{"compound": "reaction of [Mn(H2O)6]²⁺ with SO4²⁻ in water to give [Mn(SO4)(H2O)5] and H2O", "system": "ligand, in any protonation state: sulfate", "method": "ωB97M-V/SMD//B3LYP-D4 with no outer waters", "remark": "this method missed its lab check; the method's mean absolute error on like measurements is 8.1 log units", "decadic logarithm of the complexation constant at 25 °C": 9.8, "ΔG° of reaction at 25 °C [kJ mol⁻¹]": -56.2}
{"compound": "aqueous ligand substitution [WF6(H2O)] + F⁻ → [WF7]⁻ + H2O", "method": "PBE0-D3(BJ)/SMD//B3LYP-D4 with 12 explicit outer waters", "remark": "the same calculation in ωB97M-V/SMD missed its lab check; the method's mean absolute error on like measurements is 2.2 log units; a species often fell apart among outer waters", "decadic logarithm of the complexation constant at 25 °C": 3.6}
{"compound": "the aqueous equilibrium [Ni(H2O)6]²⁺ + HPO4²⁻ ⇌ [Ni(HPO4)(H2O)5] + H2O", "system": "ligand, in any protonation state: phosphate", "method": "PBE0-D3(BJ)/SMD//B3LYP-D4 with 12 explicit outer waters", "remark": "the same calculation in ωB97M-V/SMD missed its lab check; the method's mean absolute error on like measurements is 2.2 log units", "decadic logarithm of the complexation constant at 25 °C": 6.2}
{"compound": "aqueous-phase reaction [Sr(H2O)9]²⁺ + NH2OH → [Sr(NH2OH)(H2O)7]²⁺ + 2 H2O", "system": "ligand, in any protonation state: hydroxylamine", "method": "ωB97M-V/C-PCM//B3LYP-D4 with no outer waters", "remark": "the same calculation in ωB97M-V/SMD missed its lab check", "decadic logarithm of the complexation constant at 25 °C": -1.8}